Computed values

DFT (r2SCAN) gives an O atom (bonded to 1 Ga and 3 Zn; 3.69 Å from the defect) at an O vacancy holding one H (charge +1; as H on metal; the missing O was bonded to 4 Zn; nearest metals Zn at 1.8 Å, Zn at 1.9 Å, Zn at 1.9 Å, Zn at 2.7 Å and Ga at 3.8 Å) in amorphous gallium zinc oxide with an atomic Ga:Zn ratio of 1:5 (remark: such values missed their lab check; a learned potential made the glass) an electric quadrupole coupling constant C_Q of the O-17 nucleus of -2.56 MHz and a ηQ of 0.28.

DFT (r2SCAN) predicts that the tin-fluorine pair (Sn_Si–Fᵢ) in low quartz (silica) (in the q = -1 charge state) (remark: such values missed their lab check) has an initial-state O 1s core-level binding energy shift relative to the pristine crystal for an atom 3.0 Å from the defect center (higher value of 2 inequivalent site types at that distance) of -1.05 eV, an initial-state ΔEB(O 1s), defective minus perfect crystal, for a single atom 3.1 Å from the defect centre (lower signed value of 2 site types there) of -0.91 eV, an initial-state O 1s core-level binding energy shift relative to the pristine crystal for an atom 3.1 Å from the defect center (higher value of 2 inequivalent site types at that distance) of -0.70 eV, an O 1s EB(defective) − EB(pristine) in the initial-state picture for an atom 3.2 Å from the defect centre of -0.96 eV, a Si 2p EB(defective) − EB(pristine) in the initial-state picture for an atom 3.3 Å from the defect centre of -0.77 eV and an O 1s EB(defective) − EB(pristine) in the initial-state picture for an atom 3.4 Å from the defect centre of -0.78 eV.

HISS predicts that an N dangling bond (backed by two Ga and one Al) near the interface of Si3N4 on the polar faces of Al0.25Ga0.75N (0.8 Å into the Al0.25Ga0.75N from interface 2, the N face, (000-1), of Al0.25Ga0.75N against Si3N4, total charge +1, reaction: N-H + H on an anion → bare N + H2) (remark: one path at one site in one model; an end point may not be fully relaxed; more than one step, with one saddle converged; the path dips below its start; a lower spin state wasn't relaxed; not checked against measurements) has an activation energy of the forward reaction of 6.14 eV.

ωB97M-V//PBE0-D3(BJ) gives the gas-phase reaction LaCl3(NCMe) → LaCl3 + MeCN (NCMe: acetonitrile) (remark: not checked against measurements) a bond dissociation enthalpy (BDE) at 298 K of 105.3 kJ/mol, a ΔrG (298 K, 1 bar) of 69 kJ/mol, a ΔrG (500 K, 1 bar) of 40 kJ/mol and a ΔrG (700 K, 1 bar) of 12 kJ/mol.

RPBE//rev-vdW-DF2 predicts that an adlayer of Cp on Al-terminated Al3Ti(110) (1.4 nm² cell) (remark: not checked against measurements; the surface itself rearranges; a forced packing, past saturation) has an E_form per adsorbate (mean, 6.4 nm⁻², reference states CH₄(g), H₂(g)) of 8.40 eV.

r2SCAN ΔSCF on r2SCAN+rVV10 geometries predicts that a surface Mo atom (bonded to H and 10 Mo; level with the adsorbate-free surface's top heavy atom; one of 2 alike) beside reacted SiH3(NiPr2) (split into C6H16NSi (on Mo) and H (on Mo)) on bare Mo(110) slab (adsorbate coverage of 0.89 per nm²) (remark: its lab check passed, but had no case like this; other products may be lower) has a Mo 3d5/2 binding energy (referenced to the Fermi level, calibrated to one measured line) of 227.72 eV, a Mo 3d5/2 binding energy shift relative to the substrate peak of -0.18 eV, a Mo 3d5/2 core-level shift excluding final-state screening, relative to the same line of the substrate of -0.09 eV and a core-hole screening contribution to the Mo 3d5/2 BE shift relative to the substrate signal of -0.09 eV.

RPBE//rev-vdW-DF2 predicts that HF on Al-terminated RuAl(100) (remark: the same calculation in rev-vdW-DF2 missed its lab check; some starts fell apart, so it may be short-lived) has an energy of adsorption (negative = exothermic) of -0.16 eV.

r2SCAN-D4/SMD//B3LYP-D4 predicts that the GeH(GeH₃)(OH)-GeH₃ + CH3COOOH reaction (aqueous Ge-Ge oxidation, cluster model of Ge) (with 3 extra water molecules treated explicitly, 1 mol L⁻¹ etchant, oxidation via a multistep mechanism) (remark: this method missed its lab check; in ωB97M-V/SMD it lies below a neighboring minimum, so is no barrier from that side) has a ΔG(TS2, 2 H transfers) vs. separated reactants at 25 °C of 63.8 kJ/mol.